Simulation summary

We ran r2SCANh on YbHf3O7 (ytterbium hafnium oxide) [Cmcm] and found that its theoretical bandgap energy is 0.67 eV.